Simulation summary

SiHCl3* → SiHCl2* + Cl* on Si-terminated C54-TiSi2(111) with preadsorbed N(CH3)2 at 3.7 nm⁻², surface cell area 1.36 nm² by RPBE//rev-vdW-DF2 (remark: the barrier may be too high, as the path starts above the reactants' lowest state; the surface itself rearranges; only an estimate, as no saddle converged) => transition-state energy relative to the gas-phase reactant 2.67 eV
CuAu-type In0.5Ga0.5As, V_As–H_i pair, In and Ga in alternate (001) planes (the real alloy is mostly random), charge +2, C2v symmetry, local vibrational mode: the highest of 3, an asymmetric In-H-In stretch by HSE06 at r²SCAN's lattice (remark: the structure may be metastable in r2SCAN; rough, as the stretch pulls hard on its neighbours) => harmonic vibrational frequency (64-site supercell, single k-point) 925 cm-1
hexagonal WC (P-6m2, hexagonal), free-standing (0001) slab, 0.71 nm thick,, 5 atomic layers, W-terminated on both sides, ordered O adlayer of 6.8 atoms/nm² on the top surface, T = 300 K, transport along [11-20] by PBEsol + non-self-consistent spin-orbit coupling on rescaled r²SCAN geometries (remark: not checked against measurements) => conductance per unit width in the ballistic limit (Fermi energy shifted by -0.2 eV) 5.08 G₀/nm, conductance per unit width in the ballistic limit (Fermi energy shifted by -0.1 eV) 4.71 G₀/nm, conductance per unit width in the ballistic limit (Fermi energy shifted by +0.1 eV) 4.59 G₀/nm, conductance per unit width in the ballistic limit (Fermi energy shifted by +0.2 eV) 4.49 G₀/nm
orthorhombic IrSi (Pnma, orthorhombic), migration of the argon interstitial, fast direction [010], Ar kicking out Si, p_Ar = 1 bar, dilute-solution limit without compound formation by PBEsol + harmonic transition-state theory on rescaled r²SCAN geometries and vibrations (remark: not checked against measurements; the small cell strains the interstitial, raising its energy; the small cell strains the saddle, raising its energy; one saddle of the network is mostly a move of host atoms, with an assumed prefactor; a lower path may have been missed) => log₁₀ of the permeability Φ (atoms m⁻¹ s⁻¹) at 100 °C -120.7, log₁₀ of the permeability Φ (atoms m⁻¹ s⁻¹) at 400 °C -60.4, log₁₀ of the permeability Φ (atoms m⁻¹ s⁻¹) at 800 °C -32.4
F transfer to the surface (MoF6* → MoF5* + F*) on the Si-terminated (112) slab of tetragonal MoSi2 with a preadsorbed Mo layer of 19.4 atoms nm⁻², surface cell area 1.24 nm² by r²SCAN+rVV10//rev-vdW-DF2 (remark: the same calculation in rev-vdW-DF2 missed its lab check on clean surfaces' barriers; it binds differently on the clean surface; the clean surface's value is doubtful; further bonds break past the saddle) => ΔE_a,app (covered − clean), with gas-phase reference states -3.57 eV
amorphous Al2O3 with 0.9 S-for-O substitutions per nm² on its originally clean surface, 1.11 nm² surface cell by RPBE//r²SCAN+rVV10 (remark: one patch of a glass that a learned potential made) => shift of the vacuum level from the unmodified surface, relative to the potential deep in the slab 0.22 eV
cubic ordered Ga0.875Al0.125As (F-43m, cubic), Y_Ga, ordered alloy, 24g site, 4 As neighbours at a mean 2.46 Å by HSE06 => only stable charge state q 0.00 e
the second intermediate in the aqueous cleavage of the Ge-N bond of GeF3-NH2 (a cluster model of the oxidised surface of a nitride of Ge) by HF with H3O⁺, 3 further explicit waters, etchant at 1 mol/L, its parts already together, associative path; at this point: adduct by ωB97M-V/SMD//B3LYP-D4 => Wiberg bond index of the Ge–N bond to the leaving group 0.60, IAO net charge q(Ge) of the central atom 1.93 e, partial charge on the leaving nitrogen from intrinsic atomic orbital analysis -0.75 e
uncovered Rh(111) surface, etch step CCl4(g) → CCl3 (on 2 Rh) + Cl (on 3 Rh), where the CCl3 is held only through its Cl, with no bond from its C to the surface (CCl4 breaking its C-Cl bond), 0.99 nm² surface cell by r²SCAN+rVV10 (remark: not checked against measurements; a far lower form of the product probably exists; r2SCAN+rVV10's magnetism here may be an artefact) => reverse reaction barrier 0.58 eV
a single Ni adatom at a B step (with a triangular microfacet) of Ru(0001) by transition-state theory on RPBE with PBEsol's prefactor (remark: the same calculation in r2SCAN+rVV10 missed its lab check on barriers) => hopping rate per path along the step edge, at its foot, at 25 °C 29000 s⁻¹, hopping rate per path along the step edge, at its foot, at 100 °C 1e+06 s⁻¹, hopping rate per path along the step edge, at its foot, at 250 °C 6.1e+07 s⁻¹, hopping rate per path along the step edge, at its foot, at 400 °C 5.8e+08 s⁻¹
substitutional P on the Cu site in amorphous Cu50Zr50, mean of the per-site values by PBEsol on r²SCAN geometries (remark: the same calculation in r2SCAN missed its lab check; a learned potential made the glass; only 1 site gave a value; sites were chosen for an easy hop of the host's atom) => ΔE_a vs Cu self-diffusion, vacancy hop (barrier difference − binding) 0.20 eV
heavily doped AlP (F-43m) with 3.12% substitution of Al by Sn ([Sn] = 7.6×10²⁰ cm⁻³), non-SOC calculation, ordered array of neutral impurities, host at its undoped r2SCAN lattice constants by LAK on r²SCAN geometries (remark: not checked against measurements) => E_F relative to the CB edge 0.302 eV
clean m-HfO2(-111), O atom (bonded to C; 2.7 Å above the adsorbate-free surface's top heavy atom; one of 2 alike) of intact adsorbed W(CO)6, at a coverage of 0.76/nm² by r²SCAN ΔSCF on r²SCAN+rVV10 geometries (remark: its lab check passed, but had no case like this) => O 1s binding energy (referenced to the vacuum level of the adsorbate-free surface, calibrated to one measured line) 538.34 eV, O 1s binding energy shift relative to the substrate peak 2.86 eV, initial-state contribution to the O 1s core-level shift relative to the substrate peak 2.27 eV, final-state contribution to the O 1s core-level shift relative to the substrate peak 0.59 eV
NiGe (Pnma), MnP-type structure, axes b < a < c, in shear on (101) along [010], other stresses relaxed by PBEsol => true (Cauchy) shear stress when sheared by 11.4% 7.81 GPa, true (Cauchy) shear stress when sheared by 11.8% 7.45 GPa, true (Cauchy) shear stress when sheared by 12.2% 7.49 GPa, true (Cauchy) shear stress when sheared by 14% 7.41 GPa
Si0.5Ge0.5(100), with OH on each dimer's Si and H on its Ge, on alternate sides of the row, etch step (*GeH)(*Si)2Si(OH) + HF(g) + H2O(g) → (*GeH)(*Si)SiF(OH) + *SiH + H2O(g) (HF breaking the Si-Si back bond, with H2O as the proton's relay), at the Si that starts bonded to O at 1.66, Si at 2.35, Si at 2.36 and Ge at 2.47 Å, whose 2.35 Å bond breaks, 1.22 nm² cell by RPBE//r²SCAN+rVV10 (remark: not checked against measurements; a better way to the gas may need less; one random arrangement of the alloy; other bonds change too) => desorption energy of the gas-phase product -0.03 eV
Mo at the symmetric Σ9 (114)[1-10] tilt GB in Ir (fcc), taking the place of iridium atoms, 3.19 solute atoms per square nanometre by r2SCAN (remark: a lower structure may exist) => closest Mo-Ir approach 2.64 Å, minimum Mo-Mo distance 2.72 Å, molybdenum solute charge by Bader partitioning 1.07 e, additional expansion perpendicular to the boundary plane vs. the clean boundary 0.00 Å